Computed values

- monoclinic HfO₂, S at the O position, at the O site with 3 Hf neighbors (average distance 2.08 Å), spin moment 0 μB in the +4 charge state and 1 μB in the +3 charge state, with the +3 charge state in a metastable structure: HSE06 + one-dimensional multiphonon theory (remark: it has rearranged away from the named sites; the same atoms are lower as another defect; one charge is never the lowest (negative U); the host also self-traps holes; the repulsion is overstated; depends on where the coupling is taken; such values missed their lab check badly, and real capture can be far faster) direct multiphonon capture cross-section at 300 K (hole capture at charge +3) 2.8e-23 cm², direct multiphonon capture cross-section at 450 K (hole capture at charge +3) 4.3e-22 cm², direct multiphonon capture coefficient at 300 K (hole capture at charge +3) 1.8e-16 cm³/s, activation energy of the capture cross-section near 300 K (hole capture at charge +3) 0.19 eV